First-principles data

We ran ωB97M-V//ωB97X-D3(BJ) on the gas-phase protolysis SiCl2(OCH3)2 + CH3OH → SiCl(OCH3)3 + HCl (remark: this method missed its lab check on activation energies; part of the path wasn't followed, so the barrier may be higher) and found that its enthalpy of the singlet transition state relative to the separated reactants at 298 K is 55.6 kJ mol⁻¹.

When the gas-phase oxidative addition Mo(EtCp)2 + NH3 → MoH(EtCp)2(NH2) is calculated with ωB97M-V//ωB97X-D3(BJ) (remark: this method missed its lab check on activation energies), the activation enthalpy ΔH‡ at 298 K for the triplet pathway from isolated reactants is 159.3 kJ mol⁻¹.

We ran CCSD(T)//ωB97X-D3(BJ) on the gas-phase protolysis WF5I + HI → WF4I2 + HF (remark: the same calculation in ωB97M-V missed its lab check on activation energies; part of the path wasn't followed, so the barrier may be higher; its basis overbinds saddles with such heavy atoms, so the barrier is probably too low) and found that its enthalpy of the singlet transition state relative to the separated reactants at 298 K is 102.5 kJ mol⁻¹.

We ran r²SCAN-D4//ωB97X-D3(BJ) on the gas-phase protolysis SiH(N(CH3)2)3 + CH3SH → SiH(N(CH3)2)2(SCH3) + HN(CH3)2 (remark: the same calculation in ωB97M-V missed its lab check on activation energies; part of the path wasn't followed, so the barrier may be higher) and found that its enthalpy of the singlet transition state relative to the separated reactants at 298 K is 59.5 kJ mol⁻¹.

We ran PW6B95-D3(BJ)//ωB97X-D3(BJ) on the gas-phase reaction of WOCl₄ with CH₃CH(CH₃)OH giving WO(CH₃CH(CH₃)O)Cl₃ and HCl (remark: the same calculation in ωB97M-V missed its lab check on activation energies) and found that its enthalpy of the singlet transition state relative to the separated reactants at 298 K is -8.7 kJ mol⁻¹.

When the gas-phase addition WOF4 + SiH3N(CH3)2 → W(N(CH3)2)(SiH3O)F4 is calculated with r²SCAN-D4//ωB97X-D3(BJ) (remark: not checked against measurements), the enthalpy of the singlet transition state relative to the separated reactants at 298 K is 9.0 kJ mol⁻¹.

When the gas-phase protolysis SiH2Cl2 + CH3CH2OH → SiH2ClOCH2CH3 + HCl is calculated with CCSD(T)//ωB97X-D3(BJ) (remark: the same calculation in ωB97M-V missed its lab check on activation energies; part of the path wasn't followed, so the barrier may be higher), the enthalpy of the singlet transition state relative to the separated reactants at 298 K is 34.3 kJ mol⁻¹.

When the gas-phase proton-transfer reaction Ta(CH₃)₃Cl₂ + HI → Ta(CH₃)₃ClI + HCl is calculated with PW6B95-D3(BJ)//ωB97X-D3(BJ) (remark: the same calculation in ωB97M-V missed its lab check on activation energies), the enthalpy of the singlet transition state relative to the separated reactants at 298 K is 54.8 kJ mol⁻¹.

When the exchange reaction TaH(CH₃)₂Cl₂(g) + SiH₄(g) → TaH₂(CH₃)Cl₂(g) + SiH₃CH₃(g) is calculated with CCSD(T)//ωB97X-D3(BJ) (remark: not checked against measurements; its basis overbinds saddles with such heavy atoms, so the barrier is probably too low), the enthalpy of the singlet transition state relative to the separated reactants at 298 K is 85.7 kJ mol⁻¹.

When the gas-phase protolysis Ta(N(CH3)2)5 + CH3CH(CH3)OH → Ta(CH3CH(CH3)O)(N(CH3)2)4 + HN(CH3)2 is calculated with r²SCAN-D4//ωB97X-D3(BJ) (remark: the same calculation in ωB97M-V missed its lab check on activation energies), the enthalpy of the singlet transition state relative to the separated reactants at 298 K is -30.7 kJ mol⁻¹.

We ran PBE0-D3(BJ)//ωB97X-D3(BJ) on the gas-phase reaction in which H₂S adds oxidatively to the acetylacetonato complex Rh(acac)(CO) to produce RhH(acac)(SH)(CO) (acac: acetylacetonate) (remark: the same calculation in ωB97M-V missed its lab check on activation energies) and found that its enthalpy of the singlet transition state relative to the separated reactants at 298 K is -112.2 kJ mol⁻¹.

When the exchange reaction Ti(C₂H₅)Cl₃(g) + Zn(C₂H₅)₂(g) → Ti(C₂H₅)₂Cl₂(g) + Zn(C₂H₅)Cl(g) is calculated with ωB97M-V//ωB97X-D3(BJ) (remark: not checked against measurements; the saddle lies below the separated products; a lower saddle may exist), the enthalpy of the singlet transition state relative to the separated reactants at 298 K is 1.1 kJ mol⁻¹.

When the gas-phase protolysis MoHCp(CO)3 + HCOOH → Mo(HCOO)Cp(CO)3 + H2 is calculated with r²SCAN-D4//ωB97X-D3(BJ) (remark: the same calculation in ωB97M-V missed its lab check on activation energies), the enthalpy of the singlet transition state relative to the separated reactants at 298 K is 160.1 kJ mol⁻¹.

When gas-phase H₂O activation by Mo(C₆H₆)(CO)₂ through oxidative addition to yield MoH(C₆H₆)(OH)(CO)₂ is calculated with PW6B95-D3(BJ)//ωB97X-D3(BJ) (remark: the same calculation in ωB97M-V missed its lab check on activation energies), the enthalpy of the singlet transition state relative to the separated reactants at 298 K is 38.2 kJ mol⁻¹.

When the gas-phase reaction of Ti(CH₃)Cl₃ with HN(CH₃)₂ to form Ti(N(CH₃)₂)Cl₃ by proton transfer and CH₄ elimination is calculated with r²SCAN-D4//ωB97X-D3(BJ) (remark: the same calculation in ωB97M-V missed its lab check on activation energies), the enthalpy of the singlet transition state relative to the separated reactants at 298 K is 32.7 kJ mol⁻¹.

When the gas-phase proton-transfer reaction RuCl₃F + HF → RuCl₂F₂ + HCl is calculated with CCSD(T)//ωB97X-D3(BJ) (remark: the same calculation in ωB97M-V missed its lab check on activation energies; the saddle lies below the separated products; a ground state's spin is unsure; its basis overbinds saddles with such heavy atoms, so the barrier is probably too low), the activation enthalpy at 298 K (from separated reactants, quintet path) is 25.0 kJ/mol.

When the gas-phase abstraction Rh(Me-amd)(CO)2 + O → Rh(CH3NC(CH3)NCH2)(CO)2 + OH (Me-amd: N,N'-dimethylacetamidinate) is calculated with PBE0-D3(BJ)//ωB97X-D3(BJ) (remark: the same calculation in ωB97M-V missed its lab check on activation energies), the activation enthalpy ΔH‡ at 298 K for the triplet pathway from isolated reactants is -58.9 kJ mol⁻¹.

We ran PW6B95-D3(BJ)//ωB97X-D3(BJ) on gas-phase silyl group transfer between SnCl₂ and Si₂Cl₆ producing Sn(SiCl₃)Cl and SiCl₄ (remark: not checked against measurements) and found that its enthalpy of the singlet transition state relative to the separated reactants at 298 K is 108.1 kJ mol⁻¹.

When the gas-phase silylation SiH(N(CH3)2)3 + Si2H6 → CH3N(CH3)SiH(SiH3)N(CH3)CH3 + SiH3N(CH3)2 is calculated with r²SCAN-D4//ωB97X-D3(BJ) (remark: not checked against measurements), the enthalpy of the singlet transition state relative to the separated reactants at 298 K is 164.3 kJ mol⁻¹.

We ran PW6B95-D3(BJ)//ωB97X-D3(BJ) (ωB97X-V for some structures) on the gas-phase protolysis Ni(dmap)2 + CH3OH → Ni(CH3O)(dmap) + Hdmap (Hdmap: 1-dimethylamino-2-propanol, dmap: 1-dimethylamino-2-propoxide) (remark: the same calculation in ωB97M-V missed its lab check on activation energies; the saddle lies below the separated products) and found that its activation enthalpy ΔH‡ at 298 K for the triplet pathway from isolated reactants is -28.9 kJ mol⁻¹.

We ran PBE0-D3(BJ)//ωB97X-D3(BJ) on the gas-phase abstraction Sc(Me-amd)Cp2 + CH3 → Sc(CH3NC(CH3)NCH2)Cp2 + CH4 (Me-amd: N,N'-dimethylacetamidinate) (remark: the same calculation in ωB97M-V missed its lab check on activation energies) and found that its ΔH‡ (298 K, doublet path, vs. separated reactants) is 11.4 kJ mol⁻¹.

We ran PW6B95-D3(BJ)//ωB97X-D3(BJ) on the exchange reaction SnHCl₃(g) + SiH₄(g) → SnH₂Cl₂(g) + SiH₃Cl(g) (remark: not checked against measurements) and found that its enthalpy of the singlet transition state relative to the separated reactants at 298 K is 130.7 kJ mol⁻¹.

We ran PBE0-D3(BJ)//ωB97X-D3(BJ) on the gas-phase protolysis Ru(Me-amd)2(CO)2 + (CH3)2NNH2 → Ru(CH3N(CH3)NH)(Me-amd)(CO)2 + HMe-amd (HMe-amd: N,N'-dimethylacetamidine, Me-amd: N,N'-dimethylacetamidinate) (remark: the same calculation in ωB97M-V missed its lab check on activation energies; the saddle lies below the separated products) and found that its enthalpy of the singlet transition state relative to the separated reactants at 298 K is -34.7 kJ mol⁻¹.

We ran ωB97M-V//ωB97X-D3(BJ) on the gas-phase abstraction Al(CH3CH(CH3)O)(CH3)2 + CF3 → Al(CH3CH(CH2)O)(CH3)2 + CHF3 (remark: this method missed its lab check on activation energies) and found that its ΔH‡ (298 K, doublet path, vs. separated reactants) is 21.0 kJ mol⁻¹.

When CpNiNO + N₂H₄ → Ni(NH₂NH)(NO) + CpH (gas phase) is calculated with PW6B95-D3(BJ)//ωB97X-D3(BJ) (remark: the same calculation in ωB97M-V missed its lab check on activation energies; spin-contaminated), the enthalpy of the singlet transition state relative to the separated reactants at 298 K is 143.2 kJ mol⁻¹.

When the gas-phase proton-transfer reaction TiBr₂Cl₂ + HCl → TiBrCl₃ + HBr is calculated with PW6B95-D3(BJ)//ωB97X-D3(BJ) (remark: the same calculation in ωB97M-V missed its lab check on activation energies), the enthalpy of the singlet transition state relative to the separated reactants at 298 K is 51.8 kJ mol⁻¹.

When the gas-phase protolysis SiHI2OCH3 + CH3OH → SiI2(OCH3)2 + H2 is calculated with ωB97M-V//ωB97X-D3(BJ) (remark: this method missed its lab check on activation energies), the enthalpy of the singlet transition state relative to the separated reactants at 298 K is 106.7 kJ mol⁻¹.

When the gas-phase proton-transfer reaction MoF₅I + HI → MoF₄I₂ + HF is calculated with CCSD(T)//ωB97X-D3(BJ) (remark: the same calculation in ωB97M-V missed its lab check on activation energies; its basis overbinds saddles with such heavy atoms, so the barrier is probably too low), the enthalpy of the singlet transition state relative to the separated reactants at 298 K is 82.2 kJ mol⁻¹.

When the gas-phase protolysis Pt(CH3)(NH2)(cod) + NH3 → Pt(NH2)2(cod) + CH4 (cod: 1,5-cyclooctadiene) is calculated with PW6B95-D3(BJ)//ωB97X-D3(BJ) (remark: the same calculation in ωB97M-V missed its lab check on activation energies), the enthalpy of the singlet transition state relative to the separated reactants at 298 K is 188.9 kJ mol⁻¹.

When the gas-phase proton-transfer reaction MoH₂(O)Cl₂ + H₂ → MoH₃(O)Cl + HCl is calculated with ωB97M-V//ωB97X-D3(BJ) (ωB97X-V for some structures) (remark: this method missed its lab check on activation energies), the enthalpy of the singlet transition state relative to the separated reactants at 298 K is 132.9 kJ mol⁻¹.

When the gas-phase protolysis SiCl(CH3)3 + PH3 → CH3SiCl(CH3)PH2 + CH4 is calculated with ωB97M-V//ωB97X-D3(BJ) (remark: this method missed its lab check on activation energies), the enthalpy of the singlet transition state relative to the separated reactants at 298 K is 275.0 kJ mol⁻¹.

We ran r²SCAN-D4//ωB97X-D3(BJ) on the oxidative addition of Si₂H₆ to Rh(hfac)(CO)₂ in the gas phase, giving Rh(SiH₃)₂(hfac)(CO)₂ (hfac: hexafluoroacetylacetonate) (remark: the same calculation in ωB97M-V missed its lab check on activation energies) and found that its enthalpy of the singlet transition state relative to the separated reactants at 298 K is 61.5 kJ mol⁻¹.